{"compound": "YbOBr", "space_group": "P4/nmm", "method": "r2SCAN+rVV10", "me* [m_e]": 7.30}
{"compound": "In2Ba2Se5", "space_group": "Pbca, no. 61", "method": "r2SCAN+rVV10", "me* [m_e]": 0.30}
{"compound": "GaPd4Ba2As3", "space_group": "P-4m2, no. 115", "method": "r2SCAN", "λ at the reflectance dip [nm]": 460, "R_min at the reflectivity dip [%]": 25}
{"compound": "GaNiZr", "space_group": "P-62m, no. 189", "method": "r2SCAN", "density of states at the Fermi energy [per eV per atom]": 0.29}
{"compound": "Co6Y12Sr", "space_group": "Im-3, no. 204", "method": "r2SCAN", "occupation n_4d per Y atom": 2.1, "normalized first moment of the occupied Y 4d projected density of states about EF [eV]": -1.45, "occupation n_3d per Co atom": 8.0, "normalized first moment of the occupied Co 3d projected density of states about EF [eV]": -1.80}
{"compound": "IrPtB", "space_group": "P21/m", "method": "r2SCAN", "CIELAB lightness L*": 83, "CIE a*": 1, "b*": 9, "CIELAB chroma C*": 9}
{"compound": "Ag2YCa", "space_group": "P4/mmm, no. 123", "method": "r2SCAN", "interband ε2 at 0.5 eV": 58, "interband ε2 at 0.75 eV": 44, "interband ε2 at 1 eV": 13, "interband ε2 at 1.25 eV": 10, "interband ε2 at 1.5 eV": 6.5, "interband ε2 at 2 eV": 4.8}
{"compound": "Rb2PbHgO4", "space_group": "C2", "method": "r2SCAN shifted to the HSE06 gap", "refractive index at 589 nm for light polarized at 6° to a": 2.00, "n (E ∥ b, λ = 589 nm)": 2.02, "refractive index at 589 nm for light polarized nearly perpendicular to the ab plane": 2.25}